First-principles data

formula & symmetry & method & remark & energy of formation [eV/atom] \\
\hline
chalcopyrite CuAlS$_{2}$ & - & DFT-LDA & - & -0.95 \\
tetragonal ordered Na$_{0.625}$Li$_{0.375}$F & No. 139 & DFT (PBE) & doubtful: it includes the strain energy of another functional's geometry & -2.73 \\